First-principles data

According to HSE06 hybrid DFT, tetragonal LiPd4HgP (P4/mmm, no. 123) has a calculated band gap of 0.00 eV.

At the r2SCAN meta-GGA level, La3Pt4Ga7 (C2/m) shows a bulk modulus of 102 GPa.

At the r2SCAN meta-GGA level, AgAl (P21/m) shows a colour CIELAB (L*) of 85, a colour CIELAB (a*) of -1, a colour CIELAB (b*) of -4 and a colour CIELAB (C*) of 4.

According to r2SCAN meta-GGA, RbBe2PH2 (Cmcm) has a field gradient Vzz (Rb) of -1.65 ×10²¹ V/m², a field gradient's asymmetry (Rb) of 0.53, a quadrupole coupling size (Rb) of 5.32 MHz, a highest NQR line (Rb) of 2.78 MHz, a field gradient Vzz (Be) of -0.26 ×10²¹ V/m² and a field gradient's asymmetry (Be) of 0.46.

According to r2SCAN+U shifted to the HSE06 gap, TiW(PO4)3 (R3c) has a refractive index at 589 nm (across c) of 2.03 and a refractive index at 589 nm (along c) of 2.21.

At the r2SCAN+rVV10 level, triclinic HgAsP (P-1, no. 2) shows a volume of 22.6 Å³ per atom.

At the r2SCAN meta-GGA level, hexagonal La3Ni2PdSn3 (P-62m, no. 189) shows a states at Fermi level with spin-orbit coupling of 0.30 per eV per atom.

According to r2SCAN meta-GGA, tetragonal CoNi2 (I41/amd, no. 141) has a field gradient Vzz (Co) of -2.79 ×10²¹ V/m², a field gradient's asymmetry (Co) of 0.69, a quadrupole coupling size (Co) of 28.3 MHz and a highest NQR line (Co) of 5.76 MHz.

At the r2SCAN meta-GGA level, orthorhombic Co5Ir (Pmmn, no. 59) shows a plasma frequency of 5.66 eV, a rms Fermi velocity of 4.61 ×10⁵ m/s, a resistivity times mean free path of 8.29 ×10⁻¹⁶ Ω m², a lowest plasma frequency of 5.61 eV, a highest plasma frequency of 5.76 eV and a resistivity times mean free path along best axis of 7.60 ×10⁻¹⁶ Ω m².

At the r2SCAN meta-GGA level, hexagonal Ti5SiSb3 (P63/mcm, no. 193) shows a permittivity at 633 nm (ε1) of 1.6 and a permittivity at 633 nm (ε2) of 16.

At the r2SCAN meta-GGA level, monoclinic LaYPdSe3 (P21/m, no. 11) shows a mean Bader basin volume (La) of 21.9 Å³, a mean Bader basin volume (Y) of 14.9 Å³, a mean Bader basin volume (Pd) of 19.5 Å³ and a mean Bader basin volume (Se) of 30.5 Å³.

According to r2SCAN+U+rVV10, tetragonal vanadium(IV) bromide (P-42m, no. 111) has an energy above hull of 78 meV/atom and a density of 3.67 g/cm³.

At the r2SCAN meta-GGA level, the 99Ru Mössbauer spectrum of Ta8W2Ru (C2/m) shows an isomer shift against Ru metal (Ru) of 0.01 mm/s, a quadrupole coupling (Ru) of 0.17 mm/s, a field gradient Vzz (Ru) of 2.24 ×10²¹ V/m² and a field gradient's asymmetry (Ru) of 0.30.

According to r2SCAN+rVV10, monoclinic Hg4Br (C2/m, no. 12) has a mean Bader basin volume (Hg) of 26.0 Å³ and a mean Bader basin volume (Br) of 30.7 Å³.

According to r2SCAN meta-GGA, cubic NaAmIrH6 (F-43m, no. 216) has a sizes of spin moments (with spin-orbit coupling, Am) of 6.07 μB and a net spin moment (with spin-orbit coupling) of 6.86 μB per formula unit.

At the r2SCAN meta-GGA level, tetragonal HfAgGe (I4/mmm, no. 139) shows a shear modulus of 63.3 GPa, a Young's modulus of 163 GPa, a Poisson ratio of 0.29, a density of 11 g/cm³, a hydrostatic bulk modulus of 129 GPa and a universal anisotropy index of 0.93.

At the r2SCAN meta-GGA level, rhombohedral LiGdSe2 (R-3m, no. 166) shows a mean Bader charge (Li) of 0.91 e, a mean Bader charge (Gd) of 1.86 e and a mean Bader charge (Se) of -1.38 e.

At the r2SCAN+U level, triclinic Bi4CoFe3O8(AsO4)4 (P-1, no. 2) shows a states at the Fermi level per eV per atom of its element (O 2p) of 0.12.

According to r2SCAN+rVV10, orthorhombic LuO(NO3) (Aem2, no. 39) has a shear modulus of 31.8 GPa, a Young's modulus of 78.3 GPa, a Poisson ratio of 0.23, a density of 6.05 g/cm³, a hydrostatic bulk modulus of 34.3 GPa and a universal anisotropy index of 2.6.

At the r2SCAN meta-GGA level, Hf2MnAl (P4/mmm) shows an elastic constant (C11) of 251 GPa, an elastic constant (C12) of 84.5 GPa, an elastic constant (C13) of 110 GPa, an elastic constant (C33) of 194 GPa, an elastic constant (C44) of 85.5 GPa and an elastic constant (C66) of 93.0 GPa.

At the r2SCAN+rVV10 level, tetragonal YBiTe (P4/nmm, no. 129) shows a mean interband ε2 from 800 to 2500 nm of 11.

At the r2SCAN meta-GGA level, rhombohedral Zr4C2S (R-3m, no. 166) shows a wavelength (dip in reflectance) of 480 nm and a reflectance (dip in reflectance) of 36 %.

According to r2SCAN+U, cubic Sr2FeTiO6 (Fm-3m, no. 225) has a plasma frequency of 2.70 eV, a rms Fermi velocity of 5.02 ×10⁵ m/s and a resistivity times mean free path of 34.4 ×10⁻¹⁶ Ω m².

According to r2SCAN meta-GGA, tetragonal BaCa2Zn (P4mm, no. 99) has a magnetic moment of 0.00 μB per atom.

At the r2SCAN+rVV10 level, orthorhombic Zn2Br3Cl (Pmm2, no. 25) shows a gap slope with pressure of -1.5 meV/GPa, a calculated gap slope with log volume of 0.03 eV, a calculated least direct gap slope with log volume of 0.07 eV and a hydrostatic bulk modulus of 18.3 GPa.

According to r2SCAN meta-GGA, triclinic Mg8InGa2 (P-1, no. 2) has a field gradient Vzz (In) of 9.03 ×10²¹ V/m², a field gradient's asymmetry (In) of 0.32, a quadrupole coupling size (In) of 169 MHz, a highest NQR line (In) of 27.9 MHz, a field gradient Vzz (Ga) of 2.00 ×10²¹ V/m² and a field gradient's asymmetry (Ga) of 0.28.

According to r2SCAN meta-GGA, WP (P-6m2) has an absorption of a small sphere in water (400 to 700 nm) of 11 μm²/μm³ and an absorption of a small sphere in water (700 to 1350 nm) of 8.6 μm²/μm³.

According to r2SCAN+rVV10, hexagonal Ca3PdSn3Bi2 (P-62m, no. 189) has a colour CIELAB (L*) of 76, a colour CIELAB (a*) of -2, a colour CIELAB (b*) of -5 and a colour CIELAB (C*) of 5.

At the r2SCAN meta-GGA level, Zr5Fe4Zn (P4/mmm) shows a bulk modulus of 120 GPa.

At the r2SCAN meta-GGA level, rhombohedral Y3Co7Cu2 (R-3m, no. 166) shows a log moment slope with log volume of 0.82 and a hydrostatic bulk modulus of 119 GPa.

At the r2SCAN+rVV10 level, zincblende indium monophosphide (F-43m, no. 216) shows a mean Bader charge (In) of 0.97 e and a mean Bader charge (P) of -0.97 e.

At the r2SCAN meta-GGA level, NdC6N9 (Cmcm) shows an electron density of states mass of 2.0 m_e, an effective density of conduction states at 300 K of 7.1e+19 per cm³, a distance to the next conduction band of 0.45 eV, a hole mass of 8.8 m_e, a hole density of states mass of 9.8 m_e and an effective density of valence states at 300 K of 7.7e+20 per cm³.